With DD-RSH-CAM, we obtain for pseudocubic Si3P4 (P-43m) a calculated excess of the smallest direct bandgap over the fundamental bandgap at the DD-RSH-CAM level of 0.11 eV.